PET-OMat-S (machine-learned potential) predicts that YBiO4 (C2/c, No. 15) has a Voigt–Reuss–Hill shear modulus of 57.64 GPa, a Hill Young's modulus E_H of 149.2 GPa, an isotropic Poisson ratio (VRH) of 0.294, a longitudinal wave velocity of the polycrystalline aggregate of 5.190 km s⁻¹, a shear sound speed (polycrystalline) of 2.803 km s⁻¹ and a Θ_D (elastic) of 389.7 K.
PET-OMAD-S (machine-learned potential) gives ZnPbSn2S2Se2 (P2/m, No. 10) a Voigt–Reuss–Hill shear modulus of 20.91 GPa, a Hill Young's modulus E_H of 55.62 GPa, a Γ-point frequency of the computational cell's topmost phonon branch of 238.9 1/cm, an isotropic Poisson ratio (VRH) of 0.330, a longitudinal wave velocity of the polycrystalline aggregate of 3.581 km s⁻¹ and a shear sound speed (polycrystalline) of 1.804 km s⁻¹.
PET-OMat-S (machine-learned potential) gives Zn4IrCu (I4/mmm, No. 139) a Voigt–Reuss–Hill shear modulus of 46.06 GPa, a Hill Young's modulus E_H of 119.7 GPa and an isotropic Poisson ratio (VRH) of 0.299.
MACE-MPA-0 (machine-learned potential) predicts that MnAg3S4 (I-42m, No. 121) has a Voigt–Reuss–Hill shear modulus of 10.88 GPa, a Hill Young's modulus E_H of 30.62 GPa, a c11 of 65.79 GPa, a c12 of 52.39 GPa, a c13 of 50.31 GPa and a c33 of 61.40 GPa.